Simulation summary

The reaction aniline → NHPh* + H* (by N-H scission, with the H going to the surface's O) on W(110) with a (2×1) overlayer of 0.5 ML O in threefold hollow sites (supercell area of 1.13 nm²) was studied in rev-vdW-DF2//r2SCAN+rVV10 (remark: r2SCAN+rVV10 missed its lab check on barriers), where its E_TS − E_IS, with the adsorbed state as initial state (IS) equals 0.88 eV and its E_TS − E(separated reactants) equals -0.31 eV.
a vacuum-separated HfO2 (100) slab containing 5 cation planes and constructed from the tetragonal structure (space group P42/nmc) (Miller indices referred to a 3.6 × 3.6 × 5.2 Å cell, clean surface) was studied in one-shot HSE06 on r2SCAN+rVV10 orbitals and geometries (remark: not checked against measurements; the k-mesh can miss a band edge), where its IP (average of both sides) equals 6.15 eV, its electron affinity χ (two-surface average) equals 1.36 eV and its calculated energy gap (counting any surface states) equals 4.79 eV.
CH3 on Al/Sc-terminated Al3Sc(111) was studied in optB88-vdW//rev-vdW-DF2 (remark: the same calculation in rev-vdW-DF2 missed its lab check), where its E_ads (negative if bound) equals -2.15 eV and its formation energy w.r.t. CH4(g) + H2(g) equals 0.27 eV.
the gas-phase reaction cyclo[C(CH3)(SiI3)CHCHCHCH] → MeCp + SiI3 was studied in CCSD(T)//PBE0-D3(BJ) (remark: not checked against measurements), where its molar enthalpy of reaction at 298 K equals 277.4 kJ/mol.
an isolated pair of neutral Ar and Mn atoms (lowest electronic state found, spin-unrestricted) was studied in scalar-relativistic Hartree-Fock (remark: unlike r2SCAN's), where its net number of unpaired electrons at 1.2 Å equals 5, its net number of unpaired electrons at 1.3 Å equals 5, its net number of unpaired electrons at 1.4 Å equals 5 and its net number of unpaired electrons at 1.5 Å equals 5.
Within r2SCAN, layered hexagonal AlN alloyed with Sc (27.1% of the cation sublattice), flat layers imposed (relaxed lattice parameters and positions (zero stress), one Al35Sc13N48 SQS, no configurational averaging) is found to have a unit-cell dimension a of 3.408 Å and a unit-cell parameter c of 4.260 Å.
Within B2GP-PLYP-D3(BJ)//ωB97X-D3(BJ), the gas-phase dissociative ionization e⁻ + MoO2Cl(OtBu) → MoOCl(OtBu) + O⁺ + 2 e⁻ (remark: not checked against measurements) is found to have a thermochemical threshold E_th(0 K) of 20.32 eV.
layered hexagonal (held flat) AlN with Lu on 8.33% of the cation sites (clamped to the wurtzite phase's (0001) plane at -3% biaxial strain, one quasi-random Al44Lu4N48 cell) was studied in HSE06 on r2SCAN+rVV10 geometries (remark: this method missed its lab check), where its calculated energy gap (counting any defect levels) equals 4.23 eV.